Simulation summary

RbBa3Ca12Nb16O48 [Pm] was studied in DFT (r2SCAN), where its polarization-dependent reflectance difference (633 nm) equals 27 points and its a* − b* equals 41.

Within DFT (r2SCAN), orthorhombic YSc6Se8 [Immm] is found to have a polarization-dependent reflectance difference (633 nm) of 1 points, an imaginary part of the interband dielectric function averaged over 800–2500 nm of 4.4, an average 700–1350 nm optical absorption per particle volume for a small spherical nanoparticle in water of 29.5 μm² per μm³ and an average 400–700 nm optical absorption per particle volume for a small spherical nanoparticle in water of 10.4 μm² per μm³.

tetragonal La3Al2O7 [I4/mmm] was studied in r2SCAN+rVV10, where its polarization-dependent reflectance difference (633 nm) equals 9 points.

Y2ZnO2 [I4/mmm] was studied in DFT (r2SCAN), where its polarization-dependent reflectance difference (633 nm) equals 40 points, its imaginary part of the interband dielectric function averaged over 800–2500 nm equals 4.3, its average 700–1350 nm optical absorption per particle volume for a small spherical nanoparticle in water equals 10.6 μm² per μm³ and its average 400–700 nm optical absorption per particle volume for a small spherical nanoparticle in water equals 43.7 μm² per μm³.

Within r2SCAN+rVV10, rhombohedral Sr6Nb7O21 [R-3] is found to have a polarization-dependent reflectance difference (633 nm) of 2 points.

Within DFT (r2SCAN), HfTiN2 [P63/mmc] (wavelength: 633, thickness: 10) is found to have a polarization-dependent reflectance difference (633 nm) of 24 points.

Within DFT (r2SCAN), monoclinic Ca2YCu3O6 [C2/m] is found to have a polarization-dependent reflectance difference (633 nm) of 4 points, an imaginary part of the interband dielectric function averaged over 800–2500 nm of 0.1, an average 700–1350 nm optical absorption per particle volume for a small spherical nanoparticle in water of 30.3 μm² per μm³ and an average 400–700 nm optical absorption per particle volume for a small spherical nanoparticle in water of 11.8 μm² per μm³.

orthorhombic MgHf2N3 [Immm] was studied in DFT (r2SCAN), where its polarization-dependent reflectance difference (633 nm) equals 82 points, its imaginary part of the interband dielectric function averaged over 800–2500 nm equals 0.5, its average 700–1350 nm optical absorption per particle volume for a small spherical nanoparticle in water equals 20.3 μm² per μm³ and its average 400–700 nm optical absorption per particle volume for a small spherical nanoparticle in water equals 21.2 μm² per μm³.

Within DFT (r2SCAN), Ca4YN3 [R-3m] is found to have a polarization-dependent reflectance difference (633 nm) of 14 points, an imaginary part of the interband dielectric function averaged over 800–2500 nm of 0.1, an average 700–1350 nm optical absorption per particle volume for a small spherical nanoparticle in water of 13.5 μm² per μm³ and an average 400–700 nm optical absorption per particle volume for a small spherical nanoparticle in water of 9.2 μm² per μm³.

Within DFT (r2SCAN), Ca9Pd [P-31m] is found to have a polarization-dependent reflectance difference (633 nm) of 0 points, an imaginary part of the interband dielectric function averaged over 800–2500 nm of 23.3, an average 700–1350 nm optical absorption per particle volume for a small spherical nanoparticle in water of 4.9 μm² per μm³ and an average 400–700 nm optical absorption per particle volume for a small spherical nanoparticle in water of 81.6 μm² per μm³.

Y5GeTe4 [I4/m] was studied in r2SCAN+rVV10, where its polarization-dependent reflectance difference (633 nm) equals 3 points and its a* − b* equals -4.0.

tetragonal LiMgAu2Sn2 [P-4m2] (wavelength: 633, thickness: 10) was studied in DFT-PBEsol, where its polarization-dependent reflectance difference (633 nm) equals 2 points.

Within DFT (r2SCAN), cubic KBa3Ca12Nb16O48 [Fm-3] (wavelength: 633, thickness: 10) is found to have a polarization-dependent reflectance difference (633 nm) of 0 points and an a* − b* of 43.

monoclinic Ho3AsSeS [C2/m] was studied in r2SCAN+rVV10, where its polarization-dependent reflectance difference (633 nm) equals 6 points and its a* − b* equals 51.

monoclinic In11HfSn4O24 [C2] (wavelength: 633, thickness: 10) was studied in r2SCAN+rVV10, where its polarization-dependent reflectance difference (633 nm) equals 1 points, its average 400–700 nm optical absorption per particle volume for a small spherical nanoparticle in water equals 9.5 μm² per μm³, its average 700–1350 nm optical absorption per particle volume for a small spherical nanoparticle in water equals 6.0 μm² per μm³ and its imaginary part of the interband dielectric function averaged over 800–2500 nm equals 2.5.

cubic Li11MgSi4 [P-43m] was studied in DFT (r2SCAN), where its polarization-dependent reflectance difference (633 nm) equals 0 points, its imaginary part of the interband dielectric function averaged over 800–2500 nm equals 6.0, its average 700–1350 nm optical absorption per particle volume for a small spherical nanoparticle in water equals 29.6 μm² per μm³ and its average 400–700 nm optical absorption per particle volume for a small spherical nanoparticle in water equals 6.2 μm² per μm³.